Calculated properties

FeCo2Pd3 (Cm) / DFT (r2SCAN) (remark: doubtful: it includes the strain energy of another functional's geometry) / energy of mixing from FeCo5 and FePd5 in the Cm structure: 34.65 meV/atom